First-principles data

compound; system; functional; remark; result
a-SiO2 with a surface OH coverage of 4.1 per nm²; "reaction [C4H10O3P]* + Mo(PhEt)2 → [C4H10O3P]Mo(PhEt)* + PhEt (Mo(PhEt)2 = bis(ethylbenzene)molybdenum) at a full inhibitor layer of butylphosphonic acid (bound by BuPO3H2 + OH* → PC4H10O3* + H2O; 3.4 per nm²), less one molecule per cell,, surface cell area 1.45 nm², p = 10 Pa"; transition-state theory on optB88-vdW//r2SCAN+rVV10; "not checked against measurements; no saddle was found; one patch of a glass that a learned potential made; the products lie above the transition state; the slab has a lower form; with estimated vibrations"; "log10 of the net rate per site in s⁻¹, ignoring competing reactions (150 °C) -25.3; log10 of the net rate per site in s⁻¹, ignoring competing reactions (250 °C) -19.9; log10 of the net rate per site in s⁻¹, ignoring competing reactions (350 °C) -16.5"
gas-phase reaction Ca(OEt)2 → Ca(OH)(OEt) + C2H4; -; ωB97M-V//PBE0-D3(BJ); not checked against measurements; "activation enthalpy at 298 K (one step) 261.2 kJ/mol; Gibbs energy of activation at 298 K and 1 bar (one step) 260 kJ/mol; Gibbs energy of activation at 500 K and 1 bar (one step) 260 kJ/mol; Gibbs energy of activation at 700 K and 1 bar (one step) 260 kJ/mol"
m-HfO2(-111) fluorinated to 18.3 F atoms/nm²; one impact of a neutral 25 eV H atom, incident along the normal, aimed at a point 0.1 Å from the highest Hf atom, on a line that passes 0.54 Å from F 1.8 Å above the top and 0.10 Å from Hf at the top, slab at 0 K; r2SCAN molecular dynamics; "not checked against measurements; one trajectory, not a mean"; number of the slab's bonds left broken 0.00
low-density a-InGaZnO4 (ρ = 4.75 g/cm³); "In atom (with a share of the trapped electrons; neighbours O at 2.04, 2.12 and 2.17 Å; nearest metal In at 2.77 Å; 2.07 Å from the defect) at an O vacancy (charge 0; the missing O was bonded to 2 In and 1 Zn; nearest metals In at 2.1 Å, In at 2.2 Å, Zn at 2.5 Å, Zn at 2.8 Å and Zn at 3.6 Å)"; r²SCAN; "such values missed their lab check, which had only other elements; a learned potential made the glass"; "quadrupole coupling C_Q of ¹¹⁵In -307 MHz; field-gradient asymmetry η 0.19"